compound & symmetry & system & functional & remark & result \\
\hline
monoclinic HfO2 & - & complex formed by H at an interstitial site and Sc replacing Hf, total magnetization (μB): 1 for q = -1, 0 for q = -2 & r2SCAN & one charge is never the lowest (negative U); the pair isn't bound at some charges; one vibration describes it poorly; the host also self-traps holes; such values missed their lab check & full width at half maximum of the emission band at 0 K for hole capture at charge -2 0.48 eV \\
Pd13Ga5 & No. 12 & r2SCAN-relaxed structure, b < c < a & HSE06 + Boltzmann transport with a constant mean free path & the same calculation in r2SCAN missed its lab check & directionally averaged low-field Hall coefficient R0 at T = 295 K -2.26 ×10⁻¹⁰ m³/C \\
gas-phase reaction C6H5NH2 + cyclo[NHSiH2NHSiH2] → C6H5NHSiH2NHSiH2NH2 & - & second reactant: a molecular model of a silazane ring of two Si; surface modeled: silicon nitride & PW6B95-D3(BJ)//ωB97X-D3(BJ) & not checked against measurements; a structure keeps a stray imaginary mode & heat of reaction ΔH at 298 K -94.7 kJ mol⁻¹ \\
Bi adsorbed on free-standing monolayer 1T-PtSe2 & - & - & rev-vdW-DF2 & such values missed their lab check & donor level (0/1+) above Ev 0.27 eV; donor level (0/1+) below Ec 1.04 eV; charge-state transition energy E(+1/0) on the absolute vacuum scale -5.59 eV; acceptor level (1-/0) above Ev 0.88 eV; acceptor level (1-/0) below Ec 0.42 eV; charge-state transition energy E(0/-1) on the absolute vacuum scale -4.98 eV \\
polar orthorhombic ZrO2 (space group 29) with cation-site Ca at 3.12% and compensating O vacancies on 1.56% of the O sublattice & - & epitaxial constraint: polar phase (001), biaxial strain +2%, orientation of lowest energy for this phase, 1 SQS, Zr31CaO63 & PBEsol & not checked against measurements & min(apc, bpc, cpc) 4.994 Å; length of the middle pseudocubic axis 5.156 Å; longest cell edge in the pseudocubic setting 5.364 Å \\
low-density a-InGaZnO4 model with ρ = 5.53 g·cm⁻³ & - & O atom (bonded to 4 In; 2.71 Å from the defect) at an O vacancy holding one H (charge +1; as H on metal; the missing O was bonded to 4 In; nearest metals In at 2.2 Å, In at 2.3 Å, In at 2.5 Å, In at 2.5 Å and Ga at 3.5 Å) & LAK on r²SCAN geometries & such values missed their lab check; a learned potential made the glass & ¹⁷O quadrupolar coupling constant C_Q 2.85 MHz \\
reaction Ir(Me-amd)(CO)* → Ir(CO)* + Me-amd* on Ir(111) & - & Me-amd: N,N'-dimethylacetamidinate & harmonic transition-state theory on rev-vdW-DF2 & this method missed its lab check on barriers & log10 of the rate constant of the forward reaction in s⁻¹ at 200 °C 11.0; log10 of the rate constant of the forward reaction in s⁻¹ at 300 °C 11.5; log10 of the rate constant of the forward reaction in s⁻¹ at 400 °C 11.8; log10(k_rev/s⁻¹) at 300 °C, per site at unit coverages 11.9 \\
quartz (SiO2) & No. 154 & complex formed by an O vacancy and Zr replacing Si, charge -1, spin 1/2, about C1 symmetry, nucleus: O with 2 Si at 1.61 to 1.62 Å, 3.55 Å from the atom with the most spin & HSE06 & - & smallest-magnitude principal value of the ¹⁷O hyperfine tensor -9.86 MHz; oxygen-17 hyperfine interaction tensor eigenvalue with the middle absolute value -9.94 MHz; principal component of A(¹⁷O) with the largest absolute value -12.2 MHz; core contribution to the ¹⁷O Fermi contact term 0.28 MHz \\
CH4 adsorbed on Co(0001) & - & - & RPBE//rev-vdW-DF2 & the same calculation in rev-vdW-DF2 missed its lab check & adsorption energy, with more negative values meaning stronger binding 0.06 eV \\
HfO2/SiO2 on Si(110) & - & Si dangling bond (backed by three Si, a centre of the Pb family) near the interface, 0.8 Å into the Si from interface 1, the upper (110) face of Si against SiO2 & HSE06 & one site in one model; this method failed its lab check & charge transition level above the Si VBM for 0 → -1, at the fixed geometry of the initial charge state 1.29 eV; relaxation energy after the vertical transition from charge 0 to -1 0.39 eV; charge transition level above the Si VBM for -1 → 0, at the fixed geometry of the initial charge state 0.44 eV; relaxation energy after the vertical transition from charge -1 to 0 0.46 eV; configuration-coordinate difference ΔQ between the 0 and -1 charge states 3.2 amu^½ Å \\
BaZnSi & No. 194 & structure optimized with r2SCAN & LAK + Boltzmann transport with a constant mean free path & the same calculation in r2SCAN missed its lab check; the mean Hall coefficient's sign depends on the scattering that is assumed; so anisotropic that a polycrystal's value can lie far from the mean & low-field ordinary Hall constant at 295 K for a field applied along the a direction (positive if hole-like) -28.9 ×10⁻¹⁰ m³/C; ordinary weak-field Hall coefficient at 295 K with the field along the c axis (negative for electron-like carriers) 12.4 ×10⁻¹⁰ m³/C; directionally averaged low-field Hall coefficient R0 at T = 295 K -15.1 ×10⁻¹⁰ m³/C \\
Ni(111) with adsorbed O2 & - & - & RPBE//rev-vdW-DF2 & the same calculation in rev-vdW-DF2 missed its lab check & adsorption energy, with more negative values meaning stronger binding -0.91 eV; formation energy w.r.t. H2O(g) + H2(g) 3.82 eV \\
chlorine-assisted abstraction Si2H6* + Cl* → SiH3SiH2* + HCl* on Ni-terminated δ-Ni2Si(100) (axes b < a < c) & - & - & optB88-vdW//rev-vdW-DF2 & not checked against measurements; a bond is so stretched that an adsorbate may be little more than its pieces & ΔrE for separately adsorbed species 0.94 eV \\
Se-site SH substitutional in a freestanding trigonal-prismatic (2H) MoSe2 monolayer & - & - & HSE06 & a lower bound, as the guest's own compounds aren't counted; not checked against measurements & formation energy when neutral (Mo-rich, with S from α-S and H from H2 gas) -0.12 eV; formation energy when neutral (Se-rich, with S from α-S and H from H2 gas) 1.04 eV \\
Al3Ir & P63/mmc & interstitial Ir & PBEsol + defect scattering theory & not checked against measurements; the lattice has imaginary phonons in one or more functionals; may not be converged with the cell's size; a host atom left its site as it relaxed; may depend on the cell's size & Tr(Δρ0)/(3c) (c → 0) 71.3 μΩ cm per at.% \\
gas-phase dissociative electron attachment e⁻ + SiCl3(Me-amd) → SiCl3 + Me-amd⁻ & - & Me-amd: N,N'-dimethylacetamidinato & ωB97M-V//ωB97X-D3(BJ) & not checked against measurements & thermochemical threshold at 0 K 2.73 eV \\
clean Mo(110) surface & - & surface Mo atom (bonded to 10 Mo, and to In of the adsorbate; level with the adsorbate-free surface's top heavy atom; one of 3 alike) beside intact adsorbed InMe3, surface coverage 0.89 nm⁻² & r²SCAN ΔSCF on r²SCAN+rVV10 geometries & its lab check passed, but had no case like this; partly dissociated, with a bond stretched by over 18%; at best metastable, as a reacted form is lower & Mo 3d5/2 BE (vs. EF, one-point calibration to experiment) 227.66 eV; Mo 3d5/2 chemical shift referenced to the substrate's own Mo 3d5/2 line -0.24 eV; initial-state contribution to the substrate-referenced molybdenum 3d5/2 binding-energy shift -0.11 eV; Mo 3d5/2 final-state shift vs. the substrate line -0.13 eV \\
Sc-doped wurtzite AlN with Sc on 8.33% of cation sites & - & (0001) film, -2% epitaxial strain, one Al44Sc4N48 SQS supercell, single-domain state & r²SCAN+rVV10 & not checked against measurements & elastic constant C11 411 GPa; elastic constant C12 170 GPa; elastic constant C13 122 GPa; elastic constant C33 388 GPa; elastic constant C44 105 GPa \\
H_ad on acac/Ru(0001) with an acac areal density of 1.9 nm⁻² & - & 1.59 nm² cell, acac: acetylacetonate & r²SCAN+rVV10//rev-vdW-DF2 & the same calculation in rev-vdW-DF2 missed its lab check on clean surfaces; the clean surface's cell may differ in width & ΔΔE_ads vs. clean surface (positive = weaker binding) 0.06 eV \\
amorphous Ga2O3 & - & Ga atom (bonded to 4 O at 1.83 to 1.89 Å) (the higher in coupling of 2 such), defect-free, quenched sample 2 & r2SCAN & such values missed their lab check; a learned potential made the glass & ⁷¹Ga quadrupolar coupling constant C_Q 18.1 MHz; η (EFG) 0.20 \\
perovskite-type SrTiO3 in which zirconium replaces 1 of the titanium atoms in 4 formula units & - & epitaxial (111) film, -2% in-plane biaxial strain, P1 symmetry & r²SCAN+rVV10 & not checked against measurements; for one orientation of the dopants & effective coordination number (ECN) of zirconium 6; Δr_max(Zr) from the ideal site 0.02 Å; mean titanium–ligand distance 1.942 Å; minimum bond length around Ti 1.868 Å; effective coordination number (ECN) of titanium 5.9; Δr_max(Ti) from the ideal site 0.09 Å \\
YNi2Si2 & No. 139 & - & LAK & not checked against measurements & ballistic-limit conductance per cross-sectional area, current crossing the (001) plane 0.773 ×10¹⁵ S/m²; ballistic-limit conductance per cross-sectional area, current crossing the (100) plane 0.671 ×10¹⁵ S/m²; ballistic-limit conductance per cross-sectional area, current crossing the (110) plane 0.638 ×10¹⁵ S/m²; ballistic-limit conductance per cross-sectional area, current crossing the (101) plane 0.712 ×10¹⁵ S/m²; ballistic-limit conductance per cross-sectional area, current crossing the (111) plane 0.666 ×10¹⁵ S/m²; orientation-averaged ballistic conductance per unit area 0.720 ×10¹⁵ S/m² \\
TaBr5* → TaBr4* + Br* on the Al-terminated Al3Ta(110) surface & - & - & r²SCAN+rVV10//rev-vdW-DF2 & this method puts whole depositions too far uphill & ΔrE for separately adsorbed species -1.02 eV \\
isolated Na⁰–Mn⁰ atom pair & - & lowest-energy state found, with respect to the isolated atoms & scalar-relativistic r²SCAN & not checked against measurements & pair potential V(r) at r = 2.8 Å -0.198 eV \\
dissociation of aqueous [Zr(HPO4)(OH)2(H2O)3] into H⁺ and [Zr(HPO4)(OH)3(H2O)2]⁻ & - & ligand, in any protonation state: phosphate & ωB97M-V/SMD//B3LYP-D4 with 12 explicit outer waters & this method missed its lab check; the method's mean absolute error on like measurements is 1.6 log units & −log₁₀ Ka (T = 25 °C) 5.0; standard molar Gibbs energy of reaction at 25 °C 28.8 kJ mol⁻¹ \\
NH2/NH-terminated amorphous Si3N4 (4.3 NH2/nm², 4.3 NH/nm²) & - & reaction [C2H3O2]* + HfCp(NMe2)3 → NMe2* + [C2H3O2]Hf(C5H5)(NMe2)2 (HfCp(NMe2)3 = (cyclopentadienyl)tris(dimethylamido)hafnium) at a full inhibitor layer of acetic acid (bound by AcOH + NH2* → C2H3O2* + NH3; 4.3 per nm²), in-plane cell area 1.16 nm² & optB88-vdW//r²SCAN+rVV10 & not checked against measurements; its edge-sharing tetrahedra may be unusually reactive; one patch of a glass that a learned potential made; the slab has a lower form & reaction energy with the products still adsorbed, referenced to the separated reactants -1.28 eV; overall energy change of reaction from isolated reactants to isolated products -0.65 eV \\
H:Si0.5Ge0.5(100)-2×1 (two H per dimer, one on each atom) & - & reaction Si-H* + GaMe3 → Si-GaMe2* + CH4 (ligand exchange on a hydrogen-ended surface), in-plane supercell area 1.22 nm² & transition-state theory on r²SCAN+rVV10 & not checked against measurements; one random arrangement of the alloy & log10 of the rate in s⁻¹ per unoccupied site for gas-phase reactant at 1 Torr crossing the barrier at 100 °C -8.3; log10 of the rate in s⁻¹ per unoccupied site for gas-phase reactant at 1 Torr crossing the barrier at 200 °C -6.5; log10 of the rate in s⁻¹ per unoccupied site for gas-phase reactant at 1 Torr crossing the barrier at 300 °C -5.4; log10 of the rate in s⁻¹ per unoccupied site for gas-phase reactant at 1 Torr crossing the barrier at 400 °C -4.5; log10 of the surface reaction rate constant in s⁻¹, starting from the adsorbed state, at 100 °C -1.7; log10 of the surface reaction rate constant in s⁻¹, starting from the adsorbed state, at 200 °C 1.2 \\
polar orthorhombic ZrO2 (space group Pca2_1) with 3.12% of the cations replaced by Ba and 6.25% by Ta & - & zero stress, single Zr29Ta2BaO64 SQS, single domain, axis 1 ∥ long axis, axis 3 ∥ P (fluorite reference) & HSE06 & not checked against measurements & elastic constant C44 84 GPa; elastic constant C55 75 GPa; elastic constant C66 113 GPa \\
the gas-phase reaction CHCNH2 → CHCNH + H & - & - & rev-vdW-DF2//PBE0-D3(BJ) & - & ΔH_rxn at 298 K 342.1 kJ mol⁻¹ \\
CHCHCCHC on the Si-terminated (021) facet of TiSi2 in the C49 structure (axis convention a < c < b) & - & - & rev-vdW-DF2 & - & net Bader charge of the adsorbate -2.93 e; ΔΦ (after minus before adsorption) at one adsorbate per 1.36 nm² -0.36 eV; wavenumber of the stiffest harmonic adsorbate mode 3013 1/cm \\
gas-phase reaction Pt(CH3)2(cod) → Pt(cyclo[CH2CH2CHCHCH2CHCHCH])(CH3) + CH4 & - & cod: 1,5-cyclooctadiene & r²SCAN-D4//PBE0-D3(BJ) & the same calculation in ωB97M-V missed its lab check on main-group barriers; a bond opens before this saddle, over an unknown barrier & one-step enthalpy of activation, 298 K 223.3 kJ mol⁻¹ \\
monoclinic ZrO2 & P21/c & N on O's site, charge +2, spin 1/2, on the O site with 3 Zr at a mean 2.09 Å, about C1 symmetry, nucleus: O with 3 Zr at 2.06 to 2.13 Å, 2.72 Å from the atom with the most spin & HSE06 & - & isotropic part of the ¹⁷O hyperfine tensor -8.43 MHz; ¹⁷O axial hyperfine parameter b with A∥ = a + 2b -4.46 MHz; oxygen-17 quadrupole coupling constant (QCC) -0.90 MHz; quadrupole asymmetry parameter 0.26; net spin within the atom's Voronoi cell 0.025 electrons; PAW-sphere s spin population of the atom 0.001 electrons \\